sodium germanide (NaGe) (C2/c) by r²SCAN → E_f -0.2 eV/atom
La3Te4Br (Pnma) by r²SCAN → E_f -1.9 eV/atom
calcium actinium telluride (CaAc2Te7) (Cmcm) by r2SCAN+rVV10 → E_f -1.3 eV/atom
fcc LuH3 by r²SCAN → E_f -0.6 eV/atom